DFT results

D03 LaMg3(111) grown on hexagonal MoS2(0001)
functional: r²SCAN+rVV10
remark: this method failed a lab check: work of separation
separation work: 1.24 J/m²

P4/mbm Hf3Ge2(111) on I41md TaAs(101)
functional: r²SCAN+rVV10
separation work: 3.53 J/m²
minimum atom–atom distance between film and substrate: 2.51 Å
contact potential difference: -0.75 eV

TiN(001) coating on Sr-terminated SrZrO3(010)
functional: r²SCAN+rVV10
remark: this method failed a lab check: a work of adhesion's change between two substrates
ideal work of separation (W_sep): 0.96 J/m²
interfacial work of adhesion (bounded above by 2γ of the metal): 0.96 J/m²
angle of contact: 117 °

tetragonal Ag2BaGeS4(001) grown on cubic BaSe(100)
functional: r²SCAN+rVV10
separation work: 0.54 J/m²
minimum atom–atom distance between film and substrate: 2.72 Å
interface dipole Δ: 1.00 eV

tetragonal Si3Ge(112) [diamond structure (110)] grown on cubic GaP(110)
functional: r²SCAN+rVV10
separation work: 2.70 J/m²
d_min across the interface: 2.28 Å
interface dipole Δ: 0.16 eV

Sn(100) on Ti-ended Ti2AlN(0001) (211 MAX structure)
functional: r²SCAN+rVV10
ideal work of separation (W_sep): 3.44 J/m²
interfacial work of adhesion (bounded above by 2γ of the metal): 1.19 J/m²
angle of contact: 0 °
equilibrium interfacial distance d_0: 2.28 Å

Ru(0001) on HfC(001) (rock salt structure)
functional: r²SCAN+rVV10
ideal work of separation (W_sep): 3.48 J/m²
interfacial work of adhesion (bounded above by 2γ of the metal): 3.48 J/m²
angle of contact: 86 °
equilibrium interfacial distance d_0: 2.10 Å

perovskite YScO3(001) grown on tetragonal AlInAs2(100) [zincblende (110)]
functional: r²SCAN+rVV10
separation work: 1.95 J/m²
minimum atom–atom distance between film and substrate: 1.79 Å
interface dipole Δ: -2.14 eV

cubic Dy2O3(110) grown on c-BN(110)
functional: r²SCAN+rVV10
separation work: 1.84 J/m²
minimum atom–atom distance between film and substrate: 1.48 Å
interface dipole Δ: -3.03 eV

R-3 MgPSe3(0001) on P63mc InN(11-20)
functional: r²SCAN+rVV10
separation work: 0.35 J/m²
minimum atom–atom distance between film and substrate: 3.03 Å
interface dipole Δ: -0.39 eV

tetragonal HfSiS(001) grown on cubic HfO2(110)
functional: r²SCAN+rVV10
remark: this method failed a lab check: work of separation
separation work: 0.87 J/m²

cubic LaB6(111) grown on cubic ScPd3(111)
functional: r²SCAN+rVV10
separation work: 3.73 J/m²
minimum atom–atom distance between film and substrate: 2.25 Å
contact potential difference: -0.44 eV